When PdAg2Cu3Sn6 (P3m1) is calculated with PET-OMat-S (machine-learned potential), the formation energy per atom is -0.09 eV per atom.